Simulation summary

[r2SCAN] near-interface O vacancy with added NH, for a-SiO₂ on a-InGaZnO₄, in the amorphous InGaZnO₄, 6.4 Å away from interface 1 (remark: one site in one model; a metastable level in HSE06; the glass itself may hold the carrier; the passivant doesn't stay bonded at the defect; includes a wider rearrangement of the stack; an unsure charge correction; the same calculation in HSE06 missed its lab check): (+3/+2) charge transition level above the a-InGaZnO₄ VBM = 1.44 eV, (+2/+1) charge transition level above the a-InGaZnO₄ VBM = 1.13 eV
[TASK] O vacancy with 2 of its neighboring O swapped for 2 N, near the a-Al₂O₃/a-InGaZnO₄ interface, in the amorphous Al₂O₃, 2.0 Å away from interface 1 (remark: one site in one model; the glass itself may hold the carrier; includes a wider rearrangement of the stack; the same calculation in HSE06 missed its lab check): (+3/+1) charge transition level above the a-InGaZnO₄ VBM = 0.63 eV, (+1/0) charge transition level above the a-InGaZnO₄ VBM = 2.17 eV